1. Mo2W8NbTa (Cm): HSE12s+SOC mean atomic volume 16 Å^3/atom
2. chalcopyrite BeSiN2 (I-42d), under 5 GPa: mBJ theoretical energy gap 5.1 eV
3. cubic SnCa2 (Fm-3m): optB86b-vdW mean atomic volume 35 Å^3/atom
4. Hg4SSe3 (Pm): DFT (PBEsol) mean atomic volume 28 Å^3/atom